PBEsol ΔSCF on r2SCAN+rVV10 geometries predicts that a surface N atom (bonded to 5 Ta, and to Co of the adsorbate; 0.5 Å below the adsorbate-free surface's top heavy atom) beside intact adsorbed CoCp2 on adsorbate-free cubic-phase TaN(100) with structural distortion (θ = 0.65 nm⁻²) (remark: its lab check passed, but had no case like this; the thin slab distorts; the surface is metastable, as it has a lower form; partly dissociated, with a bond stretched by over 18%; the slab is probably too thin, so it may be 0.4 eV off) has a N 1s core-level binding energy (CLBE, Fermi-level reference, aligned to one measured peak) of 397.96 eV and a XPS chemical shift of N 1s from the substrate component of -0.68 eV.

PBEsol ΔSCF on r2SCAN+rVV10 geometries gives a surface N atom (bonded to 5 Ti, and to W of the adsorbate; level with the adsorbate-free surface's top heavy atom) beside intact adsorbed WOCl4 on bare TiN(100) surface (θ = 0.86 nm⁻²) (remark: its lab check passed, but had no case like this) a N 1s core-level binding energy (CLBE, Fermi-level reference, aligned to one measured peak) of 397.94 eV and a XPS chemical shift of N 1s from the substrate component of 0.50 eV.